First-principles data

Compound  Symmetry  System  Method  Remark  Result
tetragonal In₂Al₂NSb₃  #115  -  r2SCAN+SOC  -  density of states within about 0.2 eV of the Fermi level 0.081 states/eV per atom
Pd5InP  P4/mmm  on the lattice of Ni5InP  vdW-DF2  -  density of states within about 0.2 eV of the Fermi level 0.128 states/eV per atom
rhombohedral BaLaTe₂  #166  -  MACE-MPA-0 (machine-learned potential)  without LO-TO splitting  highest zone-center phonon 116 cm-1
MoSi2-type Cr₂Al  -  -  HISS  -  volume 12.1 Å³/atom